First-principles data

formula & space group & case & method & remark & substitutional energy [eV] \\
\hline
IrAs3 & Im-3 & Co substituting for Ir, 1 in 8 & DFT-PBEsol & - & 0.5 \\
orthorhombic SnGeSi10 & Pmm2, no. 25 & point defect P_Si (site 8 of 10), sublattice concentration 1/20 & DFT (LDA) & doubtful: it includes the strain energy of another functional's geometry & 0.1 \\
tetragonal TiV5Sn2 & P-4m2, no. 115 & point defect Al_Sn, sublattice concentration 1/8 & r2SCAN+SOC & - & -0.1 \\
A15 V3Au & Pm-3n & Cd substituting for V, 1 in 24 & DFT-PBEsol & - & 0.9 \\
triclinic Ga8Te3S5 & P1, no. 1 & point defect P_S (site 4 of 5), sublattice concentration 1/10 & rVV10 & - & 1.3 \\
tetragonal La2NiAl4Ge2 & I4/mmm, no. 139 & point defect Sr_La, sublattice concentration 1/8 & DFT (r2SCAN) & - & 0.7 \\
rock salt hafnium monocarbide & Fm-3m, no. 225 & point defect Ni_Hf, sublattice concentration 1/16 & DFT (r2SCAN) & - & 6.1 \\
orthorhombic Fr2Pd3Te4 & Fmmm, no. 69 & point defect Ba_Fr, sublattice concentration 1/8 & DFT-PBEsol & - & -0.5 \\
ZnSiO3 & Ibam & Mn substituting for Si, 1 in 8 & DFT (r2SCAN) & doubtful: it includes the strain energy of another functional's geometry & 4.7 \\
hexagonal Ti4AuZnC2 & P-6m2, no. 187 & point defect Al_Zn, sublattice concentration 1/4 & DFT (r2SCAN) & - & -0.6 \\
rhombohedral Nb3WMo2Co7 & R3m, no. 160 & point defect Ag_Mo (8-fold site), sublattice concentration 1/8 & DFT (r2SCAN) & doubtful: it includes the strain energy of another functional's geometry & 0.4 \\
L12 Fe3Ga & - & point defect Nb_Ga, sublattice concentration 1/8 & DFT (r2SCAN) & - & 1.9 \\
tetragonal Cs3IrO4 & I4/mmm, no. 139 & point defect N_O, sublattice concentration 1/16 & MACE-MPA-0 (machine-learned potential) & - & 3.4 \\
tetragonal SrAuF4 & I4/mcm, no. 140 & point defect O_F, sublattice concentration 1/16 & DFT-PBEsol & - & 1.8 \\
ScIn4GaN6 & P3 & Ge substituting for In (site 1 of 2), 1 in 12 & hybrid DFT (HSE06) & doubtful: it includes the strain energy of another functional's geometry & 0.1 \\
monoclinic Ba2Ag5BiS6 & C2/m, no. 12 & point defect Se_S (next to 1 Ag, 3 Ba and 2 Bi), sublattice concentration 1/18 & PBEsol+D3(BJ) & doubtful: it includes the strain energy of another functional's geometry & 0.4 \\
wolframite-type magnesium tungsten oxide & - & point defect Se_W, sublattice concentration 1/8 & optB86b-vdW & doubtful: it includes the strain energy of another functional's geometry & 7.2 \\
monoclinic TiMo3S2Se6 & Cm, no. 8 & point defect N_S (next to 3 Mo), sublattice concentration 1/4 & HSE06+D3(BJ) & - & 2.5 \\
TiSn3S7Te & P3m1 & Cl substituting for S (site 2 of 7), 1 in 21 & DFT (r2SCAN) & doubtful: it includes the strain energy of another functional's geometry & -0.1 \\
tetragonal CaNiAsN & P4/nmm, no. 129 & point defect Sr_Ca, sublattice concentration 1/8 & DFT (r2SCAN) & - & 0.2 \\
monoclinic Ca3Zn2As4 & C2/m, no. 12 & point defect In_Zn, sublattice concentration 1/8 & DFT-PBEsol & - & 0.4 \\
cubic niobium monoxide (NbO) & Pm-3m, no. 221 & point defect Er_Nb, sublattice concentration 1/12 & SevenNet-l3i5 (machine-learned potential) & - & -1.1 \\
Cu2ZnGeTe4 & I-42m & Nb substituting for Cu, 1 in 8 & r2SCAN+D3(BJ)-ATM & - & 1.5 \\
half-Heusler TiPtGe & F-43m, no. 216 & point defect Ru_Ge, sublattice concentration 1/8 & MACE-MPA-0+D3(BJ) (machine-learned potential) & - & 3.2 \\